Computed values

formula  space group  method  calculated bandgap [eV]
hexagonal Mn2Ge  P6_3/mmc, No. 194  MS-B86bl  0.00
orthorhombic Sc3RhCo2Ge3  Amm2, No. 38  hybrid DFT (HSE06)  0.00